DFT results

zircon-type HfO4Si, Ti_Hf–N_O complex by HSE (remark: N_O–Ti_Hf(+5) may not be converged; the host may rearrange around N_O–Ti_Hf(+5); shallow levels aren't counted) => highest stable charge 5 e
bixbyite O3Y2, hydrogen interstitial migration, +1 charge state by r²SCAN (remark: this method missed its lab check) => migration barrier (in all three dimensions) 0.93 eV
α-quartz O2Si, Ga_Si by PBE0 => transition level above valence band (+1/0) 0.53 eV, transition level above valence band (0/-1) 1.77 eV
Sr2ZnSbP (space group P21/m), Sb vacancy, in the growth that favours it most by r²SCAN+rVV10 with HSE06 band edges (remark: further charges may be stable) => formation energy with Fermi level at valence band top (charge +3) 2.24 eV, formation energy with Fermi level at valence band top (charge +2) 1.93 eV, formation energy with Fermi level at valence band top (charge +1) 1.89 eV, formation energy with Fermi level at valence band top (charge 0) 2.85 eV
(1 3 1) monoclinic C5Ti6 surface (space group No. 12), terminated by C5Ti6 over C5Ti6 by r²SCAN => outer atoms move out from slab middle (Ti) -0.08 Å, outer atoms move out from slab middle (C) 0.03 Å
zinc-blende MnSe (space group F-43m), (100) surface, ending in half a plane of Mn over Se, from the bulk band edges by HSE => electron affinity 4.75 eV
monoclinic AsAuGe (space group No. 5), S_As by r²SCAN with HSE06 band edges => transition level above valence band (+1/0) 0.45 eV, transition level below conduction band (+1/0) 0.00 eV
Ag2VF6 (space group P42/mnm), (001) surface, ending in Ag over 2 F, from the bulk band edges by HSE => electron affinity 4.13 eV
SrCoRuO6 (space group P312), (10-11) surface, ending in half a plane of O over 2 O and Ru and, on the other side, ending in half a plane of O over Co by r²SCAN+U => mean surface energy 0.70 J/m², mean tensile surface stress averaged over directions 0.4 N/m
Ruddlesden–Popper O7Sr3Ti2, O_i by r²SCAN with HSE06 band edges => zero phonon line (hole capture at charge -2) 2.06 eV, relaxation energy (hole capture at charge -2) 1.06 eV, mean phonon energy (hole capture at charge -2) 41 meV, lower bound on the Huang Rhys factor (hole capture at charge -2) 25.8, classical barrier to nonradiative capture (hole capture at charge -2) 0.23 eV, emission peak if radiative (hole capture at charge -2) 0.99 eV
monoclinic O2Zr (space group No. 14), Sc_Zr–C_O complex by r²SCAN => metastable transition level above valence band (+5/+4) 2.46 eV, metastable transition level above valence band (+2/+1) 2.30 eV, metastable transition level above valence band (+1/0) 2.65 eV, metastable transition level above valence band (0/-1) 2.69 eV, metastable transition level above valence band (-1/-2) 2.58 eV, metastable transition level above valence band (-2/-3) 2.40 eV
orthorhombic FO5SeSrV (space group No. 61), Ni_V by r²SCAN with HSE06 band edges (remark: further charges may be stable) => zero phonon line (electron capture at charge +1) 2.83 eV, relaxation energy (electron capture at charge +1) 1.03 eV, mean phonon energy (electron capture at charge +1) 55 meV, lower bound on the Huang Rhys factor (electron capture at charge +1) 18.7, classical barrier to nonradiative capture (electron capture at charge +1) 0.79 eV, emission peak if radiative (electron capture at charge +1) 1.80 eV
tetragonal CaSe2Sr (space group No. 129), Br_Se, site 2c at 0.25 0.25 0.38, in the growth that favours it most by r²SCAN+rVV10 with HSE06 band edges (remark: further charges may be stable) => formation energy with Fermi level in mid gap -1.29 eV
Nb0.75Ta0.25As (space group No. 109), random solid solution by r²SCAN => volume 17.5 Å³ per atom
NdMoO4Br (space group P-1), interstitial O, in the growth that favours it most by r²SCAN with HSE06 band edges (remark: further charges may be stable) => formation energy with Fermi level in mid gap 3.28 eV
(1 1 -2) monoclinic I2Te2Th surface (space group No. 12), terminated by TeI over Th by r²SCAN+rVV10 => outer atoms move out from slab middle (I) -0.03 Å, outer atoms move out from slab middle (Te) -0.03 Å